Calculated properties

Calculations on RbBaPuO4 (I4mm) with r²SCAN+U yield a largest local spin moment inside an integration sphere of 2.70 Bohr magnetons.
Calculations on Sc8O3N5 (R-3m) with r²SCAN yield an interband part of Im ε(ω) at a photon energy of 0.5 eV of 3.5, an interband part of Im ε(ω) at a photon energy of 0.75 eV of 1.2, an interband part of Im ε(ω) at a photon energy of 1 eV of 0.75, an interband part of Im ε(ω) at a photon energy of 1.25 eV of 0.92, an interband part of Im ε(ω) at a photon energy of 1.5 eV of 0.94 and an interband part of Im ε(ω) at a photon energy of 2 eV of 0.59.